vdW-DF-cx predicts that Al<sub>5</sub>TaTi<sub>6</sub> [Cmmm, no. 65] (remark: doubtful: it includes the strain energy of another functional's geometry) has a formation energy from the elements of -0.31 eV/atom.
PBEsol gives Ag<sub>2</sub>MgSSnTe<sub>3</sub> [Cc, no. 9] a formation energy from the elements of -0.32 eV/atom.
BEEF-vdW gives Ga<sub>2</sub>Ni<sub>2</sub>PdRh [P4mm, no. 99] a formation energy from the elements of -0.38 eV/atom.
PET-OMat-S (machine-learned potential) predicts that Cu<sub>3</sub>InPbS<sub>4</sub> [Ama2, no. 40] has a formation energy from the elements of -0.34 eV/atom.
r2SCAN+rVV10 gives Nb3Pt5 [P4/mmm] a formation energy from the elements of -0.66 eV/atom.
r2SCAN predicts that CoPdNi4 [Pm] has a formation energy from the elements of 0.04 eV/atom.
SevenNet-l3i5 (machine-learned potential) predicts that CuLaO<sub>3</sub> [Ama2, no. 40] has a formation energy from the elements of -2.04 eV/atom.
PBEsol gives PtCuPS2 [Cmc21] a formation energy from the elements of -0.52 eV/atom.
PBEsol predicts that CaCo<sub>2</sub>Ge<sub>2</sub> [I4/mmm, no. 139] has a formation energy from the elements of -0.52 eV/atom.
r2SCAN+D3(BJ) predicts that Bi<sub>4</sub>P<sub>2</sub>Se<sub>3</sub> [P-3m1, no. 164] has a formation energy from the elements of -0.19 eV/atom.
PET-OMat-S (machine-learned potential) gives Nb2Mo2AgCu3 [P4mm] a formation energy from the elements of 0.23 eV/atom.
PBEsol predicts that Fe5Sn4Si [P4/mmm] has a formation energy from the elements of 0.11 eV/atom.
r2SCAN predicts that HfZr2Pt4Bi4 [I-42m] has a formation energy from the elements of -0.77 eV/atom.
r2SCAN gives Cd<sub>3</sub>PbSe<sub>3</sub>Te [Pmm2, no. 25] a formation energy from the elements of -0.61 eV/atom.
SevenNet-l3i5 (machine-learned potential) predicts that Ta4MoSi3 [I4/mcm] has a formation energy from the elements of -0.55 eV/atom.
TM predicts that Pt<sub>7</sub>Si [Fm-3m, no. 225] (remark: doubtful: it includes the strain energy of another functional's geometry) has a formation energy from the elements of -0.19 eV/atom.